| Compound | Symmetry | Functional | Remark | Enthalpy of mixing ΔH_mix from the C2/c end members La₂SO₆ and La₂SeO₆ [meV per atom] |
|---|---|---|---|---|
| monoclinic La₄SeSO₁₂ | C2 | PBE+D3 | doubtful: it includes the strain energy of another functional's geometry | 2.363 |